DFT results

Q: What does r2SCAN give for Pb3ZnSn2Te6 (space group Amm2)?
A: The frequency of the lowest Γ-point optical mode (negative values denote imaginary frequencies) is -99.82 cm⁻¹.

Q: What does r2SCAN+rVV10 give for TiPtS2Te2 (space group P3m1) (in the unit cell of SnPtS2Te2) (remark: doubtful: it relaxed to a cell whose proportions differ from the given one's by over 8%)?
A: The frequency of the lowest Γ-point optical mode (negative values denote imaginary frequencies) is -97.43 cm⁻¹.

Q: What does r2SCAN give for Cd2Mg3S3Se2 (space group Imm2)?
A: The frequency of the lowest Γ-point optical mode (negative values denote imaginary frequencies) is 40.02 cm⁻¹.

Task: estimate the PET-OMAD-S (machine-learned potential) result for Mg5Y (space group Cmmm).
Answer: frequency of the lowest Γ-point optical mode (negative values denote imaginary frequencies) 136.5 cm⁻¹

Q: What does PBEsol give for Ti3Bi2 (space group R-3m)?
A: The frequency of the lowest Γ-point optical mode (negative values denote imaginary frequencies) is 75.26 cm⁻¹.

Task: estimate the HSE06 result for NbMn4Cd (space group F-43m).
Answer: frequency of the lowest Γ-point optical mode (negative values denote imaginary frequencies) -56.98 cm⁻¹

Task: estimate the SevenNet-l3i5 (machine-learned potential) result for Hf2TaV3N6 (space group R32).
Answer: frequency of the lowest Γ-point optical mode (negative values denote imaginary frequencies) 93.42 cm⁻¹

Q: What does r2SCAN give for AgGaSe2 (space group R-3m) (on the lattice of AgInSe2)?
A: The frequency of the lowest Γ-point optical mode (negative values denote imaginary frequencies) is -38.01 cm⁻¹.

Q: What does PBEsol give for HfTiNbN3 (space group I4mm)?
A: The frequency of the lowest Γ-point optical mode (negative values denote imaginary frequencies) is 132.0 cm⁻¹.

Task: estimate the PBEsol result for Ti3Mo3AgCu (space group R3).
Answer: frequency of the lowest Γ-point optical mode (negative values denote imaginary frequencies) 81.66 cm⁻¹

Task: estimate the vdW-DF-cx result for ScWF6 (space group Fm-3m).
Answer: frequency of the lowest Γ-point optical mode (negative values denote imaginary frequencies) 22.38 cm⁻¹

Task: estimate the PET-OMat-S (machine-learned potential) result for Sc3FeO (space group Pm-3m) (biaxially strained by -1.5% in the (111) plane).
Answer: frequency of the lowest Γ-point optical mode (negative values denote imaginary frequencies) 132.8 cm⁻¹